Within transition-state theory on optB88-vdW//r2SCAN+rVV10, the reaction C8H17S* + H2 → OctSH + H* at a full inhibitor layer of 1-octanethiol (bound by OctSH → C8H17S* + ½ H2; 5.6 per nm²) on clean TiN(100) surface (in-plane cell area 1.78 nm², pressure of the gas 10 Pa) (remark: r2SCAN+rVV10 missed its lab check on layers' densities and losses) is found to have an EA (Arrhenius) for volatile product desorption at 250 °C of 1.62 eV and a log10[k_des(product) (s⁻¹)] at 250 °C of 5.4.

The reaction O-H* + Hf(NMe2)4 → O-Hf(NMe2)3* + HNMe2 (Hf(NMe2)4 = tetrakis(dimethylamido)hafnium) at a full inhibitor layer of 3-hexyne (bound by hexyne + H* → C6H11*; 2.8 per nm²), less one molecule per cell, on OH-covered wurtzite CoO(0001) (5.7 bridging OH/nm²) as a model for the native oxide on Co (in-plane cell area 1.40 nm², pressure of the gas 10 Pa) was studied in transition-state theory on r2SCAN+rVV10 (remark: not checked against measurements; the separated products may be too high; with estimated vibrations), where its EA (Arrhenius) for volatile product desorption at 250 °C equals 0.71 eV, its log10 of the product desorption prefactor in s⁻¹ (250 °C) equals 19.7 and its log10[k_des(product) (s⁻¹)] at 250 °C equals 12.9.

The reaction [C6H6N]* + MoO2Cl2 → Cl* + [C6H6N]MoO2Cl at a full inhibitor layer of aniline (bound by aniline + NH2* → C6H6N* + NH3; 3.8 per nm²) on aminated m-HfO2(001) with 3.8 bridging NH2/nm² and 3.8 bridging OH/nm² (in-plane cell area 1.06 nm², pressure of the gas 10 Pa) was studied in transition-state theory on HSE06-D3(BJ)//r2SCAN+rVV10 (remark: not checked against measurements; the slab has a lower form; with estimated vibrations), where its EA (Arrhenius) for volatile product desorption at 400 °C equals 1.09 eV and its log10[k_des(product) (s⁻¹)] at 400 °C equals 10.7.

The reaction Ru(dmpd)* + H2 → RuH* + Hdmpd on β-Si3N4(0001) with 6.0 OH and 6.0 NH per nm², carrying the product of O-H* + Ru(dmpd)2 → O-Ru(dmpd)* + Hdmpd (1.50 nm² cell, gas at 10 Pa) was studied in transition-state theory on ωB97M-V//r2SCAN+rVV10 (remark: not checked against measurements; the precursor's own reaction is doubtful; the slab has a lower form), where its EA (Arrhenius) for volatile product desorption at 250 °C equals 2.41 eV and its log10[k_des(product) (s⁻¹)] at 250 °C equals -2.4.